Simulation summary

crystal & space group & functional & result \\
\hline
AuSrBaAs & F-43m, No. 216 & DFT-PBE & calculated minimum direct energy gap 0.84 eV \\
RbK4As2 & R-3m & r2SCAN+rVV10 & magnetic moment per atom 0.00 μB/atom \\